DFT results

Within LAK, BiLa3Se2 (P-3m1) (remark: doubtful: it includes the strain energy of another functional's geometry) is found to have a heat of formation of -1.80 eV/atom.
chromium monosilicide (Pm-3m) was studied in DFT-LDA, where its heat of formation equals -0.11 eV/atom. Experiment gives CrSi (P213) a formation enthalpy of -0.276 eV/atom (298 K, Knudsen effusion mass spectrometry).
LiCo3C (Pm-3m) was studied in RPA@PBEsol (remark: doubtful: it includes the strain energy of another functional's geometry), where its heat of formation equals 0.15 eV/atom.
CNTiV (R3m) was studied in GGA-PBEsol, where its heat of formation equals -1.13 eV/atom.
Within vdW-DF-cx, CrF6Mn (R-3) (remark: doubtful: it includes the strain energy of another functional's geometry) is found to have a heat of formation of -2.55 eV/atom.
Ge2MnSeTe2 (I4/mmm) was studied in PET-OMat-S (machine-learned potential) (remark: not the ground state), where its heat of formation equals -0.11 eV/atom.
Cu2MgS2SeSiTe (Cm) (Cm order with 50% unlike pairs) was studied in r²SCAN, where its heat of formation equals -0.54 eV/atom.
Within PET-OMat-S (machine-learned potential), TaCoP (Pnma) is found to have a heat of formation of -0.85 eV/atom.
Hg2Mg2S3Te (P4mm) was studied in PET-OMat-S (machine-learned potential), where its heat of formation equals -0.61 eV/atom.
Within GGA-PBEsol, Ca2CuO3 (Immm) is found to have a heat of formation of -2.28 eV/atom.
Within optPBE-vdW, BaMgP2Zn5 (P4/mmm) (remark: doubtful: it includes the strain energy of another functional's geometry) is found to have a heat of formation of -0.31 eV/atom.
Within WC, BiGaSe4 (Cmmm) is found to have a heat of formation of -0.03 eV/atom.
Within r²SCAN, As2Ga3In2Sb3 (R3m) is found to have a heat of formation of -0.26 eV/atom.
Pt3SSe2Te3 (P3m1) was studied in LAK (remark: doubtful: it includes the strain energy of another functional's geometry), where its heat of formation equals -0.35 eV/atom.
Within GGA-PBEsol, Si4CN3 (Cmmm) is found to have a heat of formation of 0.16 eV/atom.
AgCaScTe3 (Cmcm) was studied in PET-OMAD-S (machine-learned potential), where its heat of formation equals -1.05 eV/atom.
Within GGA-PBEsol, CSi8Sn (R3m) is found to have a heat of formation of 0.28 eV/atom.
CoCu2Al4 (C2/m) was studied in PET-OMat-S (machine-learned potential), where its heat of formation equals -0.13 eV/atom.
Within BEEF-vdW, Mo5Ru (P4/mmm) (remark: doubtful: it includes the strain energy of another functional's geometry) is found to have a heat of formation of 0.10 eV/atom.
Within r²SCAN, NbRu3Ta (Cmmm) is found to have a heat of formation of -0.24 eV/atom.
Within GGA-PBEsol, CuPtSc3 (P2/m) is found to have a heat of formation of -0.56 eV/atom.
InAlPSb (R3m) was studied in HSE (remark: doubtful: it includes the strain energy of another functional's geometry), where its heat of formation equals -0.27 eV/atom.
Within r²SCAN+rVV10, Ge6PbTe8 (R-3) is found to have a heat of formation of 0.00 eV/atom.
In3IrMg (Pm-3m) was studied in PET-OMat-S (machine-learned potential), where its heat of formation equals 0.02 eV/atom.